Calculated properties

r2SCAN run on TiNi4Ge in C2/m finished: electron occupation of the 4p subshell per germanium atom = 3.2, barycentre of the filled part of the Ge 4p band referenced to the Fermi energy = -4.68 eV
r2SCAN run on orthorhombic Sr2Ni2In in Immm, orthorhombic finished: electron occupation of the 3d subshell per nickel atom = 9.0, barycentre of the filled part of the Ni 3d band referenced to the Fermi energy = -1.42 eV, electron occupation of the 5s subshell per indium atom = 1.6, barycentre of the filled part of the In 5s band referenced to the Fermi energy = -5.68 eV, electron occupation of the 5p subshell per indium atom = 2.9, barycentre of the filled part of the In 5p band referenced to the Fermi energy = -2.03 eV
r2SCAN run on Pt6SnGe in P4/mmm finished: electron occupation of the 5d subshell per platinum atom = 9.0, barycentre of the filled part of the Pt 5d band referenced to the Fermi energy = -3.66 eV, electron occupation of the 5s subshell per tin atom = 1.4, barycentre of the filled part of the Sn 5s band referenced to the Fermi energy = -8.50 eV, electron occupation of the 5p subshell per tin atom = 2.4, barycentre of the filled part of the Sn 5p band referenced to the Fermi energy = -5.69 eV
r2SCAN run on monoclinic Y3FeSn3 in C2/m, monoclinic finished: electron occupation of the 5p subshell per tin atom = 3.1, barycentre of the filled part of the Sn 5p band referenced to the Fermi energy = -2.50 eV
r2SCAN run on trigonal BaHfRuO6 in P312, trigonal finished: electron occupation of the 5p subshell per barium atom = 5.9, barium 5p band centre (filled states only, valence band top at zero) = -10.91 eV, electron occupation of the 5d subshell per hafnium atom = 1.7, hafnium 5d band centre (filled states only, valence band top at zero) = -3.69 eV, electron occupation of the 4d subshell per ruthenium atom = 5.4, ruthenium 4d band centre (filled states only, valence band top at zero) = -4.93 eV
r2SCAN+rVV10 run on K2Th2S5 in Cmce finished: electron occupation of the 3p subshell per potassium atom = 6.0, potassium 3p band centre (filled states only, valence band top at zero) = -13.04 eV, electron occupation of the 6d subshell per thorium atom = 2.2, electron occupation of the 5f subshell per thorium atom = 0.7, thorium 5f band centre (filled states only, valence band top at zero) = -1.54 eV, electron occupation of the 3p subshell per sulfur atom = 4.7
r2SCAN+rVV10 run on triclinic C24H10F10Hg in P-1, triclinic finished: electron occupation of the 2p subshell per fluorine atom = 5.3, fluorine 2p band centre (filled states only, valence band top at zero) = -6.35 eV
r2SCAN run on Sc2CrGa3 in P63/mmc finished: electron occupation of the 4p subshell per gallium atom = 2.5, barycentre of the filled part of the Ga 4p band referenced to the Fermi energy = -3.23 eV
r2SCAN run on YIr2AlB in Cmcm finished: electron occupation of the 2p subshell per boron atom = 2.4, barycentre of the filled part of the B 2p band referenced to the Fermi energy = -3.70 eV
r2SCAN run on YCr6Si6 in Amm2 finished: electron occupation of the 4d subshell per yttrium atom = 2.4, barycentre of the filled part of the Y 4d band referenced to the Fermi energy = -3.15 eV, electron occupation of the 3d subshell per chromium atom = 5.2, barycentre of the filled part of the Cr 3d band referenced to the Fermi energy = -2.25 eV, electron occupation of the 3p subshell per silicon atom = 2.8, barycentre of the filled part of the Si 3p band referenced to the Fermi energy = -3.58 eV
r2SCAN+rVV10 run on monoclinic C14H15ClN2 in P2_1, monoclinic finished: electron occupation of the 3p subshell per chlorine atom = 5.1, chlorine 3p band centre (filled states only, valence band top at zero) = -3.61 eV
r2SCAN+rVV10 run on monoclinic Li2Ba2CeSe5 in C2/m, monoclinic finished: electron occupation of the 5p subshell per barium atom = 6.0, barium 5p band centre (filled states only, valence band top at zero) = -12.09 eV, electron occupation of the 5d subshell per cerium atom = 2.2, electron occupation of the 4f subshell per cerium atom = 1.0, cerium 4f band centre (filled states only, valence band top at zero) = -0.69 eV, electron occupation of the 4p subshell per selenium atom = 5.0
r2SCAN run on LaLuNi2Al4 in Amm2 finished: electron occupation of the 5d subshell per lanthanum atom = 2.4, barycentre of the filled part of the La 5d band referenced to the Fermi energy = -2.23 eV, electron occupation of the 4f subshell per lanthanum atom = 0.2, barycentre of the filled part of the La 4f band referenced to the Fermi energy = -1.66 eV, electron occupation of the 5d subshell per lutetium atom = 2.1, barycentre of the filled part of the Lu 5d band referenced to the Fermi energy = -2.31 eV
r2SCAN run on cubic LiY2Os in Fm-3m, cubic finished: electron occupation of the 4d subshell per yttrium atom = 2.2, barycentre of the filled part of the Y 4d band referenced to the Fermi energy = -1.73 eV, electron occupation of the 5d subshell per osmium atom = 7.3, barycentre of the filled part of the Os 5d band referenced to the Fermi energy = -1.71 eV
r2SCAN run on Th2Re2Si2C in C2/m finished: electron occupation of the 3p subshell per silicon atom = 2.7, barycentre of the filled part of the Si 3p band referenced to the Fermi energy = -3.46 eV, electron occupation of the 2p subshell per carbon atom = 3.0, barycentre of the filled part of the C 2p band referenced to the Fermi energy = -4.34 eV
r2SCAN run on orthorhombic Sr2Pd2Cu in Immm, orthorhombic finished: electron occupation of the 4d subshell per palladium atom = 9.6, barycentre of the filled part of the Pd 4d band referenced to the Fermi energy = -2.87 eV, electron occupation of the 3d subshell per copper atom = 9.8, barycentre of the filled part of the Cu 3d band referenced to the Fermi energy = -2.52 eV